Computed values

At the RPBE//rev-vdW-DF2 level, SiH3OH adsorbed on Mo(321) (remark: the same calculation in rev-vdW-DF2 missed its lab check; some starts fell apart, so it may be short-lived) shows an adsorption energy, with more negative values meaning stronger binding of -1.67 eV and a formation energy w.r.t. H2O(g) + SiH4(g) + H2(g) of -2.17 eV.
At the HISS level, substitutional C on the Si site with added H near the SiO2/4H-SiC{0001} interface (0.8 Å inside 4H-SiC from interface 1, SiO2/4H-SiC on the (0001) Si face) (remark: one site in one model; shallow levels aren't counted; the passivant doesn't stay bonded at the defect; includes a wider rearrangement of the stack; its depth differs with its charge) shows a stable charge state at the VBM of 4H-SiC of 3 e and a stable charge state at the CBM of 4H-SiC of -1 e.
According to rev-vdW-DF2//r²SCAN+rVV10, SiHCl3 adsorbed on a-SiO2 (4.1 OH/nm²) (1.45 nm² supercell) (remark: not checked against measurements; one patch of a glass that a learned potential made; the slab has a lower form) has a molecular adsorption energy, E(surface + molecule) − E(surface) − E(molecule) of -0.58 eV.
According to r²SCAN+rVV10, the reaction Al-O + H2 → Al-H + H-O of one molecule with one Al-O bond in amorphous Al2O3 (at one 1.83 Å bond picked as typical, with the attacked Al bonded to 5 O, and the leaving O to 3 Al at angles of 98° and 107° to the bond) (remark: this method missed its lab check on reaction energies; a learned potential made the glass; other bonds change too; the search is unsure in glasses with a metal) has an energy of the product minus that of the free molecule plus the empty glass of 1.60 eV.
At the optB88-vdW//rev-vdW-DF2 level, the reaction AlH(CH3)2* + RhCl(PF3)2* → AlH(CH3)2Cl* + Rh(PF3)2* on Al/Rh-terminated RhAl(110) (remark: the same calculation in rev-vdW-DF2 missed its lab check; a bond is so stretched that an adsorbate may be little more than its pieces; the barrier may be far too high, as the path may not begin at the reactant's lowest pose; only an estimate, as no saddle converged) shows an energy barrier measured from the isolated adsorbed reactants of 1.51 eV.
At the ωB97X-D3(BJ) level, the transition state of the gas-phase ligand exchange MoCp(CO)2(NO) + AlCl3 → MoCl(CO)2(NO) + AlCpCl2 (singlet path, step 1 of 2) shows a r(Mo–C) of the scissile bond of 2.41 Å, a Mo-C MBO (bond broken on reaction) of 1.24, a r(Al–Cl) of the scissile bond of 2.15 Å, an Al-Cl MBO (bond broken on reaction) of 0.89, a r_Mo–Cl (bond formed during the reaction) of 2.90 Å and a molybdenum-chlorine bond order from Mayer analysis for the bond that the reaction forms of 0.34.
At the r²SCAN level, the 96 O atoms in a-InGaZnO4 model prepared by cooling at 270 K/ps (melt-quench model no. 3, without defects) (remark: not checked against measurements; a learned potential made the glass) shows a one-sigma scatter of initial-state 1s BE shifts among O atoms of 0.42 eV, a most negative deviation of the initial-state oxygen 1s binding energy from its mean of -1.25 eV and a max. initial-state O 1s BE shift (vs. the mean of these O atoms) of 1.00 eV.
At the r²SCAN level, an H atom (neighbours In at 1.86 Å (which has 5 O), In at 1.93 Å (5 O); nearest O at 2.47 and 2.51 Å) at an O vacancy holding one H (charge 0; as H on metal; the missing O was bonded to 3 In; nearest metals In at 1.6 Å, In at 2.1 Å, In at 2.4 Å, In at 3.1 Å and In at 3.8 Å) in In2O3 (amorphous) (remark: a learned potential made the glass; this form is never the stable one in HSE06) shows a s-channel spin population in the atom's projector augmented-wave sphere of 0.003 electrons.
At the transition-state theory with Eckart tunneling on PW6B95-D3(BJ)//ωB97X-D3(BJ) level, MoO2Br2 + H2 → MoH(O)(OH)Br2 (addition, gas phase) (remark: not checked against measurements; may be far slower at low pressure) shows a log₁₀[k∞(100 °C)/(cm³ molec⁻¹ s⁻¹)] of -35.4, a log₁₀[k∞(200 °C)/(cm³ molec⁻¹ s⁻¹)] of -30.8, a log₁₀[k∞(300 °C)/(cm³ molec⁻¹ s⁻¹)] of -27.6 and a log₁₀[k∞(400 °C)/(cm³ molec⁻¹ s⁻¹)] of -25.2.
According to TASK, a near-interface O dangling bond back-bonded to two Al for amorphous Al2O3 on monolayer MoS2 (within non-crystalline Al2O3, 1.2 Å from interface no. 1) (remark: one site in one model; a metastable level in HSE06; the defect moves or rebonds away from this site; includes a wider rearrangement of the stack; not converged with the cell's size; its depth differs with its charge; the same calculation in HSE06 missed its lab check) has a +1/0 transition energy above the valence-band top of single-layer MoS2 of 0.51 eV.
According to r²SCAN+rVV10, Ta/N co-doped SrHfO3 perovskite (1 Ta replacing Hf and 1 N replacing O per 8 f.u.) (most stable of the configurations tested, unstressed, P1 space group) (remark: not checked against measurements) has a fractional contribution of oxygen to the conduction band edge of 0.07 and a fractional contribution of strontium to the conduction band edge of 0.06.
At the harmonic transition-state theory on RPBE//rev-vdW-DF2 level, the reaction acac* → CH3C(O)CHC(CH2)O* + H* on Si-terminated NiSi2(111) (acac: acetylacetonate) shows a log₁₀ of the forward rate constant kf (s⁻¹) at 200 °C of 5.6, a log₁₀ of the forward rate constant kf (s⁻¹) at 300 °C of 6.7, a log₁₀ of the forward rate constant kf (s⁻¹) at 400 °C of 7.5 and a log10 of the site-normalized backward rate constant in s⁻¹ at unit coverages, 300 °C of 7.6.
According to RPBE//rev-vdW-DF2, the reaction AlH3(N(CH3)3)* → AlH2(N(CH3)3)* + H* on Al-terminated RuAl(100) precovered with 14.9 Al per nm² (surface cell area 1.07 nm²) (remark: a bond is so stretched that an adsorbate may be little more than its pieces; an adsorbed state may be short-lived; the layer is metastable) has an activation energy from the adsorbed reactant of 0.32 eV.
At the LAK + Landauer transport level, the fcc Ir(111)/O (6.9 atoms/nm²)/fcc Ir(111) interface (bottom-up layer sequence, 0° between close-packed rows, leads aligned with one another) (remark: the same calculation in r2SCAN missed its lab check on sharp joins of pure metals; an idealized interface) shows a resistance–area product (RA) of 0.362 fΩ m², a mean electron reflection probability of 40.3 % and a G/A (Landauer) of 1.111 ×10¹⁵ S/m².
At the ωB97M-V/SMD//B3LYP-D4 with 12 explicit outer waters level, the aqueous equilibrium [WO2F(OH)2(H2O)]⁻ ⇌ [WO3F(OH)]²⁻ + H2O + H⁺ (remark: this method missed its lab check; the method's mean absolute error on like measurements is 1.6 log units) shows a pKa value at 25 °C of 9.6 and a standard reaction free energy ΔG° at 25 °C of 54.5 kJ/mol.
According to r²SCAN on r²SCAN+rVV10 geometries, reacted NF3 (split into FN (on Cu) and 2 × F (on Cu)) on adsorbate-free Cu(111) (coverage = 1.14/nm2) (remark: other products may be lower) has a post-adsorption work function φ of 5.60 eV.
According to r²SCAN+rVV10, a free-standing HfO2 slab (parent phase: tetragonal P42/nmc, orientation: (112), cation layers: 16) (hkl relative to a 3.6 Å × 3.6 Å × 5.2 Å cell, unpassivated, symmetry enforced) (remark: this method missed its lab check; keeps its phase only while its symmetry is held) has an interlayer relaxation between cation layers 1 and 2 relative to the bulk (numbered from the surface, averaged over both faces) of -24.5 %, an interlayer relaxation between cation layers 2 and 3 relative to the bulk (numbered from the surface, averaged over both faces) of 15.6 %, an interlayer relaxation between cation layers 3 and 4 relative to the bulk (numbered from the surface, averaged over both faces) of -6.7 %, an interlayer relaxation between cation layers 4 and 5 relative to the bulk (numbered from the surface, averaged over both faces) of 2.4 %, an interlayer relaxation between cation layers 5 and 6 relative to the bulk (numbered from the surface, averaged over both faces) of -0.6 % and an interlayer relaxation between cation layers 6 and 7 relative to the bulk (numbered from the surface, averaged over both faces) of 0.1 %.
According to r²SCAN with a full core hole, an O atom (neighbours Ga at 1.87 Å (which has 4 O), Ga at 1.91 Å (4 O), Ga at 1.94 Å (4 O); 2.06 Å from the defect) at an O vacancy (charge +2; the missing O was bonded to 3 Ga; nearest metals Ga at 1.9 Å, Ga at 2.0 Å, Ga at 2.1 Å, Ga at 2.7 Å and Ga at 2.9 Å) in Ga2O3 (amorphous) (broadening of 1 eV, energy axis shifted so the ZnO peak matches experiment) (remark: such values missed their lab check; a learned potential made the glass) has a rising-edge energy at 0.25 Mb in the O K-edge absorption spectrum of 532.79 eV, an O K-edge XAS centroid (528–548 eV) of 538.66 eV, an O K-edge XAS peak position (1st of 2 peaks) of 534.1 eV and a hν at the 2nd of 2 O K-edge absorption maxima of 537.4 eV.
At the HSE06+rVV10 on r²SCAN+rVV10 geometries level, one Ir atom on defect-free freestanding single-layer 1H-MoTe2 (remark: not checked against measurements) shows a cross-layer diffusion barrier from the global-minimum site of 2.83 eV.
According to ωB97X-D3(BJ), the gas-phase ligand-exchange TS for SiBr4 + Zn(C2H5)2 → SiBr3CH2CH3 + Zn(C2H5)Br (on the singlet potential energy surface) has a breaking Si–Br bond length of 2.26 Å, a Mayer bond index of the breaking Si···Br bond of 1.03, a breaking Zn–C bond length of 2.05 Å, a Mayer bond index of the breaking Zn···C bond of 0.65, a bond-forming Si···C distance of 2.51 Å and a Mayer bond order (MBO) of the Si–C bond being formed of 0.40.
At the r²SCAN+rVV10 level, tetragonal (P42/nmc) HfO2 with In on 6.25% of the cation sites and compensating vacancies on 1.56% of the O sites (clamped to the polar phase's (001) plane at 0% biaxial strain, in its own lowest orientation, one quasi-random Hf30In2O63 cell) (remark: not checked against measurements; the tetragonal cell is distorted, and is tetragonal only on average) shows a shortest pseudocubic lattice parameter of 5.028 Å, an intermediate pseudocubic lattice parameter of 5.077 Å and a longest pseudocubic lattice parameter of 5.232 Å.
According to r²SCAN on HSE06 geometries, copper incorporated on the hafnium sublattice in HfZrO4 (Pc) (polar orthorhombic phase, Hf and Zr in alternate (001) planes, charge +1, spin 2, about C1 symmetry, nucleus: Cu with 6 O at 1.94 to 2.22 Å, part of the defect and with the most spin) (remark: not checked against measurements; this charge is never the stable one; a lower, rearranged state exists) has an e²Qq/h for ⁶³Cu of -3.84 MHz.
According to rev-vdW-DF2//r²SCAN+rVV10, the reaction MoCl3* → MoCl2* + Cl* (further dissociation; following MoCl5 → MoCl4* + Cl* and then MoCl4* → MoCl3* + Cl*; the grafted Mo is bonded to five Co of the surface) on adsorbate-free Co(0001) (0.84 nm² surface cell) (remark: not checked against measurements; the reference surface isn't in its lowest form) has an E_act, measured from the start of the reaction coordinate of 0.15 eV and a barrier for the reverse reaction of 0.11 eV.
According to r²SCAN+rVV10, a free-standing ZrO2 slab (parent phase: tetragonal P42/nmc, orientation: (101), cation layers: 6) (indices based on a 3.6 × 3.6 × 5.2 Å unit cell, no adsorbates, 2 La_Zr + 1 V_O per 45 Å² cell, dopants at the slab center) (remark: not checked against measurements; the doped film is only metastable) has a La solution energy with hexagonal La2O3 as reactant and monoclinic ZrO2 as product of 0.147 eV per La and an absolute difference in vacuum-level step between the doped and undoped films of 0.49 eV.
According to r²SCAN+rVV10, a free-standing α-PbO2-type (Pbcn) TiO2(001) slab with 6 cation layers (indexed with a = 4.5 Å, b = 5.5 Å, c = 4.9 Å, no adsorbates) (remark: not checked against measurements) has an in-plane surface stress τ in the direction of the 4.54 Å cell vector (positive in tension) of 0.43 N/m, a surface stress perpendicular to the 4.54 Å cell edge (tensile positive) of 0.50 N/m and a magnitude of the surface shear stress along the 4.54 Å cell edge of 0.00 N/m.
According to HSE06 on r²SCAN geometries, an O atom (bonded to 1 In and 2 Ga at 1.91 to 2.16 Å) in a-In-Ga-O (cation ratio In:Ga = 1:1) (melt-quench model no. 3, without defects) (remark: such values missed their lab check; a learned potential made the glass) has a ¹⁷O QCC (C_Q) of 3.65 MHz.
At the TASK level, Si_db (back-bonded to two Si and one O) in the vicinity of the interface of HfO2/SiO2 on a Si(001) substrate (model no. 2) (at a depth of 0.6 Å in Si, measured from interface 1 between its upper (001) face and SiO2) (remark: one site in one model; shallow levels aren't counted) shows an equilibrium charge state at EF = E_VBM of Si of 0.00 e and a q(EF = EC), Si of -1 e.
According to rev-vdW-DF2, the reaction CH4* → CH3* + H* on Si-terminated tetragonal MoSi2(112) (remark: this method missed its lab check) has an activation energy from the adsorbed reactant of 1.44 eV and an apparent activation energy relative to the gas-phase reactant of 1.30 eV.
According to LAK on r²SCAN geometries, a Zn atom (bonded to 4 O; 3.31 Å from the defect) at an O vacancy holding one H (charge -1; as H on metal; the missing O was bonded to 1 In, 1 Ga and 2 Zn; nearest metals In at 1.7 Å, In at 2.1 Å, Zn at 2.2 Å, Ga at 2.7 Å and Zn at 3.2 Å) in a-In–Ga–Zn–O with cation ratio In:Ga:Zn = 1:1:2 (remark: such values missed their lab check; a learned potential made the glass; metals trap two of the electrons, and in HSE06 such forms are almost never as stable as charge +1; includes a lasting rearrangement of the glass) has a zinc-67 quadrupolar coupling C_Q of 18.0 MHz.
At the r²SCAN+rVV10 level, a shorted capacitor of tetragonal (P4mm) PbTiO3 (001) between V(001) electrodes (16 cation planes thick, ending in TiO2 below and PbO above, bcc V strained to fit the film, abrupt single-domain model, polarized away from the top interface, planes counted from the interface that the polarization points away from) (remark: not checked against measurements; the electrode is strained by up to 7.9%) shows a local density of states at the Fermi energy in cation plane 1 of 0.089 per eV per cation, a local density of states at the Fermi energy in cation plane 2 of 0.28 per eV per cation, a local density of states at the Fermi energy in cation plane 3 of 0.0080 per eV per cation, a local density of states at the Fermi energy in cation plane 4 of 0.17 per eV per cation, a local density of states at the Fermi energy in cation plane 5 of 0.0025 per eV per cation and a local density of states at the Fermi energy in cation plane 6 of 0.18 per eV per cation.
According to B2GP-PLYP-D3(BJ)//ωB97X-D3(BJ), the gas-phase ion-pair process e⁻ + Ge(SH)4 → Ge(SH)3⁺ + SH⁻ + e⁻ (remark: not checked against measurements) has a 0 K thermochemical threshold energy of 7.85 eV.
At the r²SCAN-D4//PBE0-D3(BJ) level, the gas-phase reaction MgBr → Mg + Br (remark: not checked against measurements) shows a bond dissociation enthalpy (BDE) at 298 K of 288.7 kJ/mol.